Simulation summary

formula & system & functional & remark & net spin moment (charge state 0) [μB] \\
\hline
near-interface C dangling bond (three C–Si back bonds) in model 2 of polar-face 4H-SiC/SiO$_2$ after H addition & 1.0 Å into the 4H-SiC from its (000-1) carbon-face interface with SiO$_2$ (interface 2) & HSE06 & one site in one model & 0.00 \\